Calculated properties

Q: What does r²SCAN give for interstitial O in amorphous In-Zn oxide (In:Zn = 1:1) (charge -1, with O bonded to In at 2.10 Å, In at 2.12 Å, In at 2.13 Å) (remark: a learned potential made the glass)?
A: The Bader charge on that O atom is -1.15 e.